Simulation summary

| compound | space group | theory | vibrational free energy (50 K) [meV/atom] | vibrational free energy (100 K) [meV/atom] | vibrational free energy (200 K) [meV/atom] | vibrational free energy (298 K) [meV/atom] | vibrational free energy (600 K) [meV/atom] | vibrational free energy (1000 K) [meV/atom] |
|---|---|---|---|---|---|---|---|---|
| monoclinic Fe3Se4 | C2/m | r²SCAN+rVV10 | 25 | 21 | -2 | -35 | -182 | -436 |
| Sn3TeSe8 | R-3m | r²SCAN+rVV10 | 23 | 18 | -7 | -43 | -197 | -461 |
| PrRbSe2 | R-3m | r²SCAN+rVV10 | 19 | 13 | -15 | -54 | -219 | -498 |
| VCrIn2O6 | R3 | r²SCAN+U | 66 | 65 | 58 | 43 | -39 | -204 |
| Zr2MoO12P2 | Pbcn | DFT (r2SCAN) | 85 | 83 | 74 | 57 | -24 | -185 |
| Bi3Ni | Pnma | r²SCAN+rVV10 | 14 | 3 | -33 | -81 | -272 | -586 |
| GaFeMn2O6 | P1 | r²SCAN+U | 67 | 66 | 59 | 45 | -34 | -195 |
| Nd2O2(O2) | C2/m | DFT (r2SCAN) | 58 | 56 | 46 | 27 | -68 | -251 |
| alpha-Li3BO3 | - | DFT (r2SCAN) | 97 | 96 | 92 | 82 | 20 | -112 |
| La2CoIrO6 | P21/c | r²SCAN+U | 54 | 52 | 41 | 21 | -79 | -268 |
| ordered Sc0.125Ga0.875N | Cm | DFT (r2SCAN) | 77 | 76 | 69 | 55 | -20 | -174 |
| TlLuSe2 | R-3m | r²SCAN+rVV10 | 17 | 9 | -22 | -64 | -239 | -532 |